{"formula": "H3PO4-mediated Ga–P bond scission in the GaP model cluster Ga(OH)2(H2O)-PH2 in water", "case": "1 further explicit water, 1 mol/L etchant, metal-first pathway (the new group binds the metal first)", "xc": "ωB97M-V/SMD//B3LYP-D4", "remark": "this method missed its lab check; includes the metal's uptake of water; the metal may hold too few waters", "electronic energy of the post-reactive complex measured from the reactants at infinite separation [kJ/mol]": -92.4}
{"formula": "the aqueous cleavage of the Si-Si bond of SiF3-SiH(SiH3)2 (a cluster model of silicon) by OH⁻", "case": "3 further explicit waters, etchant at 1 mol/L, associative path", "xc": "ωB97M-V/SMD//B3LYP-D4", "remark": "this method missed its lab check", "electronic energy of the post-reactive complex measured from the reactants at infinite separation [kJ/mol]": -249.8}
{"formula": "aqueous-phase Ge–Ge cleavage reaction of Ge(GeH3)(OH)2-GeH3 (a cluster model for Ge) with F⁻", "case": "with 4 extra explicit water molecules and 1 M etchant, via an associative route", "xc": "ωB97M-V/SMD//B3LYP-D4", "remark": "this method missed its lab check", "electronic energy of the post-reactive complex measured from the reactants at infinite separation [kJ/mol]": -21.0}